We ran r2SCAN meta-GGA on amorphous Ge30Sb20Te50 (remark: a learned potential made the glass) and found that its total dielectric constant (electronic + ionic) is 40.2. When non-crystalline (HfO2)0.72(SiO2)0.28 is calculated with r2SCAN meta-GGA (remark: a learned potential made the glass), the total dielectric constant (electronic + ionic) is 13.6. We ran r2SCAN meta-GGA on non-crystalline (In2O3)0.71(Al2O3)0.159(WO3)0.131 (remark: a learned potential made the glass) and found that its total dielectric constant (electronic + ionic) is 14.1. We ran r2SCAN meta-GGA on non-crystalline Hf0.5Y0.39Si0.11O1.475N0.22 (remark: a learned potential made the glass) and found that its total dielectric constant (electronic + ionic) is 17.7. When non-crystalline (SiO2)0.7(BaO)0.3 is calculated with r2SCAN meta-GGA (remark: a learned potential made the glass), the total dielectric constant (electronic + ionic) is 7.48. When non-crystalline SiO1.687N0.209 is calculated with r2SCAN meta-GGA (remark: a learned potential made the glass), the total dielectric constant (electronic + ionic) is 4.29. When non-crystalline (SiO2)0.7(SrO)0.15(TiO2)0.15 is calculated with r2SCAN meta-GGA (remark: a learned potential made the glass), the total dielectric constant (electronic + ionic) is 6.96. When amorphous Zn47Ga40Si13 oxide is calculated with r2SCAN meta-GGA (remark: a learned potential made the glass), the total dielectric constant (electronic + ionic) is 10.6. We ran r2SCAN meta-GGA on non-crystalline (ZnO)0.611(Ga2O3)0.264(In2O3)0.125 (remark: a learned potential made the glass) and found that its total dielectric constant (electronic + ionic) is 13.0. We ran r2SCAN meta-GGA on non-crystalline (SiO2)0.726(La2O3)0.236(B2O3)0.038 (remark: a learned potential made the glass) and found that its total dielectric constant (electronic + ionic) is 10.8. We ran r2SCAN meta-GGA on non-crystalline (TiO2)0.817(SiO2)0.136(Ta2O5)0.047 (remark: a learned potential made the glass) and found that its total dielectric constant (electronic + ionic) is 23.8. When non-crystalline Hf0.4Al0.35Zr0.25O0.783N0.695 is calculated with r2SCAN meta-GGA (remark: a learned potential made the glass), the total dielectric constant (electronic + ionic) is 19.9. We ran r2SCAN meta-GGA on non-crystalline (ZrO2)0.489(TiO2)0.4(Nb2O5)0.111 (remark: a learned potential made the glass) and found that its total dielectric constant (electronic + ionic) is 24.5. We ran r2SCAN meta-GGA on non-crystalline Si0.84Al0.16O1.42N0.333 (remark: a learned potential made the glass) and found that its total dielectric constant (electronic + ionic) is 5.34. When non-crystalline Si0.81Ca0.19O0.358N0.968 is calculated with r2SCAN meta-GGA (remark: a learned potential made the glass), the total dielectric constant (electronic + ionic) is 9.80. When non-crystalline (SiO2)0.667(B2O3)0.227(Al2O3)0.107 is calculated with r2SCAN meta-GGA (remark: a learned potential made the glass), the total dielectric constant (electronic + ionic) is 4.05.